Computed values

According to DFT-r2SCAN, the (011̄5) facet of rhombohedral Fe₉Ti₂Er (R3̄m) has a surface energy of 2.39 J/m².

At the DFT-r2SCAN level, the (0001) surface of RbK2TbV2O8 (P-3m1) shows a surface energy of 0.40 J/m².

At the DFT-PBEsol level, the (331) facet of cubic ordered Hf₀.₅Ti₀.₅W₂ (F4̄3m) shows a surface energy of 3.38 J/m².

At the DFT-PBEsol level, the (202̄1) facet of hexagonal Co₃Nb₂Ge (P6₃/mmc) (spin-paired calculation) shows a surface energy of 2.69 J/m².

At the r²SCAN+rVV10 level, the (021̄) facet of triclinic BaBr₄ (P1̄) shows a surface energy of 0.22 J/m².

At the DFT-r2SCAN level, the (213̄1) facet of hexagonal BaGe₃O₄ (P6̄2c) shows a surface energy of 0.58 J/m².

At the DFT-r2SCAN level, the (0001) surface of RbNi2Al9 (P6/mmm) (no spin) shows a surface energy of 1.09 J/m².

According to r²SCAN+D4, the (201̄) facet of monoclinic TaSe₃ (P2₁/m) has a surface energy of 0.23 J/m².

According to DFT-r2SCAN, the (112̄3) facet of hexagonal Co₄CeB (P6/mmm) has a surface energy of 2.11 J/m².

According to DFT-r2SCAN, the (112̄2) facet of hexagonal AgCaP (P6₃/mmc) has a surface energy of 0.92 J/m².

According to DFT-r2SCAN, the (110) facet of orthorhombic Al₄BaSe₇ (Pmn2₁) has a surface energy of 0.52 J/m².

According to DFT-r2SCAN, the (110) facet of monoclinic Y₁₅VO₃₂ (Cm) (remark: may be polar) has a surface energy of 0.89 J/m².

At the DFT-PBEsol level, the (10-10) surface of AlSiCN (P3m1) (remark: may be polar) shows a surface energy of 2.68 J/m².

According to r²SCAN+rVV10, the (210) facet of cubic RuTeSe (P2₁3) has a surface energy of 1.50 J/m².

According to DFT-r2SCAN, the (100) facet of chalcopyrite CdGeAs₂ has a surface energy of 0.67 J/m².

According to DFT-r2SCAN, the (001) facet of orthorhombic SnRh₂As (Pmn2₁) has a surface energy of 1.45 J/m².

According to r²SCAN+rVV10, the (100) facet of orthorhombic InHg₂Br (Cmcm) has a surface energy of 0.32 J/m².

According to DFT-r2SCAN, the (100) facet of beta-Mg₂₄Y₅ has a surface energy of 0.88 J/m².

According to DFT-r2SCAN, the (001) facet of orthorhombic IrMg₂Gd (Cmcm) has a surface energy of 0.92 J/m².

At the DFT-r2SCAN level, the (001) surface of Bi5PS6 (C2/m) shows a surface energy of 0.08 J/m².

At the DFT-r2SCAN level, the (11-21) surface of CaYCuAs2 (P63mc) shows a surface energy of 1.08 J/m².

According to DFT-r2SCAN, the (100) facet of triclinic Ga₈Ag₁₆B₈SeS₃₁ (P1) has a surface energy of 0.36 J/m².

At the DFT-r2SCAN level, the (130) facet of orthorhombic MoCrO₄ (Cmmm) shows a surface energy of 1.34 J/m².

At the r²SCAN+rVV10 level, the (001) facet of tetragonal Bi₂In₅Te (I4/mcm) shows a surface energy of 0.49 J/m².

At the DFT-PBEsol level, the (0001) facet of rhombohedral Al₄Hf₂C₅ (R3̄m) shows a surface energy of 1.19 J/m².

At the DFT-r2SCAN level, the (0001) facet of hexagonal Al₉Ni₂Ba (P6/mmm) (spin-paired calculation) shows a surface energy of 1.07 J/m².

According to DFT-r2SCAN, the (110) facet of tetragonal SnCa₂Ge₂ (P4/mbm) has a surface energy of 0.65 J/m².

According to DFT-r2SCAN, the (112) facet of tetragonal Ga₃ZnCa (I4mm) has a surface energy of 0.81 J/m².

At the DFT-r2SCAN level, the (01-12) surface of Ac3Rh2 (R-3c) shows a surface energy of 0.69 J/m².

According to r²SCAN+rVV10, the (102) facet of orthorhombic BeSiAsP (I2₁2₁2₁) has a surface energy of 1.28 J/m².

At the DFT-r2SCAN level, the (31-3) surface of Cu7Au5 (C2/m) shows a surface energy of 1.18 J/m².

At the DFT-r2SCAN level, the (111) facet of cubic Co₃Mn (Fm3̄m) shows a surface energy of 2.38 J/m².